Task: estimate the BEEF-vdW on rev-vdW-DF2 geometries result for an ordered monolayer of the phosphonic acid C12H11O3P (R-PO(OH)2 → RPO3H* + ½ H2, R = biphenyl-4-yl) on bare (111)-oriented platinum surface (4.28 molecules per nm², 2 per cell) (remark: not checked against measurements).
Answer: energy of reaction per attached molecule starting from the unfunctionalised substrate and the gas (negative if downhill) -0.70 eV and work function of the surface without the monolayer 5.92 eV

Task: estimate the r2SCAN+rVV10 result for a gain peak (mostly the O-H stretch of hydrogen-bonded OH bonded to two Al; the higher in wavenumber of 2 such) in the infrared difference spectrum (after less before, reacting groups only, field normal to the surface, 20 cm-1 line width) of the step O-H* + MoOCl4 → O-MoOCl3* + HCl on hydroxylated (0001) surface of α-Al2O3 at a bridging OH coverage of 15.3 nm⁻² (1.4 nm² cell) (remark: not checked against measurements; the product may have lower forms).
Answer: increase in infrared intensity per cell (equivalent single line of the same height) 110 km/mol